| compound | symmetry | system | observed | method | remark | calculated band gap E$_g$ [eV] |
|---|---|---|---|---|---|---|
| rhombohedral lithium tantalum oxide LiTaO$_3$ | R$\bar{3}$c | - | LiTaO3 (R3c): band gap 4.7 eV | HSE06@PBE | doubtful: the step to a band edge, which was taken from another method's bands, may not hold here | 5.18 |
| monoclinic Ta$_3$SbO$_{10}$ | Pm | [100] axis strained uniaxially by +0.8% | - | HSE06@PBE | - | 3.57 |